NbTlK3O3F3 (Aem2, orthorhombic) by r2SCAN+rVV10 => formation energy -2.7 eV/atom
Zn3Ta2O8 (C2/c), (110) surface by r2SCAN => ionization energy 7.5 eV
Nb12LiC9S6 (P-31m, trigonal) by r2SCAN => net magnetic moment 0.0 μB/atom
Ni4CaGe2 (I4/mcm, tetragonal) by r2SCAN => density 7.07 g/cm³, energy above competing phases 29 meV/atom, cohesive energy 4.45 eV/atom, states at Fermi level 0.52 per eV per atom